DFT results

At the PBE level, TaW [P4/nmm] shows a formation energy of -0.1 eV/atom.

At the r2SCAN level, an AlAcO₃(211) slab [No. 221] shows an ionization energy of 6.2 eV.

According to r2SCAN, the interface between Ag and P-passivated 3-plane ZnS supported on Si(110) has an electron barrier of 1.23 eV.

At the PBE level, H2N–Si–Si–NH2 dimers at −1% strain shows a strain and crowding energy of 0.11 eV per dimer.

At the PBEsol level, the Au/GaAs(110) interface with its 1-plane Si interlayer terminated by H on the Au side shows a log10 of the density of mid-gap states of 13.84 per eV and cm² and a work of separation of 0.820 J/m².

According to r2SCAN+rVV10, the (01-11) surface of CoAuSn2 [P-3m1] (no spin) has a surface energy of 1.4 J/m2.

According to HSE06, Ca₂Mg₂CuP₃ [No. 194] has a calculated least direct gap of 2.34 eV.

According to r2SCAN, the point defect Hᵢ in Tm₅Pd₂Sb [No. 140] (remark: 4f moments left out) has a binding energy of one added H atom of 1.06 eV, a volume that one added H atom takes up of 1.3 Å³ and a change of the cell's net moment with one H atom added of 0.00 μB.

According to r2SCAN, GaAlS₃ [No. 164] has a formation energy of -1.0 eV/atom.

At the PBE spin-spin tensor level, the NV defect in the −1 charge state in zinc-blende SiC with tin in the side position and germanium in the back position at a strain of (+0.9%, +2%, −1.6%) shows a zero-field splitting D of 1578 MHz and a rhombic splitting E of 41.9 MHz.

According to r2SCAN, Re₂Ir₂B₅ [No. 194] has a net magnetic moment of 0.0 μB/atom.

According to HSE06 with PBE spin-orbit shift and PBE potential alignment, GaIn₃P₂As₂ on AlGaAsSb (ε = −0.9%) with cation-first stacking (remark: positive if it keeps its carrier in the second material) has a valence band offset of 0.360 eV and a conduction band offset of -0.227 eV.

According to DD-r2SCANH with spin-orbit coupling, SrBiO2I [Cmcm] has a calculated band gap of 4.5 eV.

At the r2SCAN+rVV10 level, CoO₂H (cobalt oxyhydroxide) [No. 166] shows a formation energy of -1.3 eV/atom.

According to r2SCAN, a Heusler Pd₂ZrSn(100) slab has a surface energy of 1.6 J/m2.

According to r2SCAN+rVV10, HgSnF₆ [No. 148] has a volume of 15 Å³/atom.